Formula, Space group, Method, Plasma energy [eV], √⟨v_F²⟩ [×10⁵ m/s], ρ·λ [×10⁻¹⁶ Ω m²], Lowest plasma frequency ωp [eV], Highest plasma frequency ωp in any direction [eV], ρλ product along the best axis [×10⁻¹⁶ Ω m²]
orthorhombic WMo2, "Fmmm, no. 69", r2SCAN meta-GGA, 7.74, 8.67, 7.49, 7.36, 8.01, 6.86
monoclinic Hf3NiPd3As4, "Pm, no. 6", r2SCAN meta-GGA, 0.96, 2.92, 165, 0.67, 1.14, 105
tetragonal NiPdCuSn, "I-4m2, no. 119", r2SCAN meta-GGA, 6.61, 7.70, 9.55, 5.80, 7.99, 6.89
Zr3PdGa3, C2/m, r2SCAN meta-GGA, 2.71, 3.05, 22.6, 2.27, 2.95, 19.6